[rev-vdW-DF2//r2SCAN+rVV10] Ru(0001) with 8.9 O per nm² on its terrace, etch step *RuO + *O → RuO2(g) (the Ru is an adatom, and takes O from the terrace), 1.01 nm² cell (remark: not checked against measurements; a structure isn't fully relaxed; its electronic state is in doubt; the open-shell product is less sure): reaction energy including product desorption = 3.65 eV, desorption energy (E_des) of the gas-phase product = 3.95 eV, negative of the adsorption energy of the gaseous product in its most stable adsorbed form found = 4.16 eV
[rev-vdW-DF2] reaction Rh(C2H4)(acac)* → Rh(acac)* + C2H4* on Rh(111), acac: acetylacetonate (remark: this method puts whole depositions too far uphill): reaction energy at infinite separation of the adsorbed species = 0.23 eV